Simulation summary

formula; case; method; remark; Arrhenius E_des for intact molecular desorption at 250 °C [eV]; log10 of the first-order rate constant for molecular desorption in s⁻¹ at 150 °C; log10 of the first-order rate constant for molecular desorption in s⁻¹ at 250 °C; log10 of the first-order rate constant for molecular desorption in s⁻¹ at 350 °C; log10 of the first-order rate constant for molecular desorption in s⁻¹ at 450 °C
a-Si₃N₄ with 4.3 NH₂/nm² and 4.3 NH/nm²; HfCl4 adsorbed, 1.16 nm² cell; transition-state theory on rev-vdW-DF2//r2SCAN+rVV10; "not checked against measurements; one patch of a glass that a learned potential made; the slab has a lower form"; 1.73; -2.8; 1.1; 3.8; 5.7
amorphous SiO2 with 4.1 OH per nm²; pentakis(dimethylamido)tantalum adsorbed, 1.45 nm² cell; transition-state theory on optB88-vdW//r2SCAN+rVV10; "not checked against measurements; one patch of a glass that a learned potential made; the slab has a lower form"; 1.41; 2.9; 6.1; 8.3; 9.9